tetragonal SrTiO$_3$ (space group I4/mcm) | r²SCAN | hole Fröhlich polaron binding energy 275 meV | Fröhlich polaron binding energy E$_p$ (electron) 180 meV
ordered In$_{0.75}$Al$_{0.25}$As (space group P$\bar{4}$3m) | r²SCAN | hole Fröhlich polaron binding energy 9 meV | Fröhlich polaron binding energy E$_p$ (electron) 3 meV
calcite-type CdCO$_3$ | r²SCAN | hole Fröhlich polaron binding energy 257 meV | Fröhlich polaron binding energy E$_p$ (electron) 145 meV
cubic Hf$_3$N$_4$ (space group I$\bar{4}$3d) | r²SCAN | hole Fröhlich polaron binding energy 67 meV | Fröhlich polaron binding energy E$_p$ (electron) 48 meV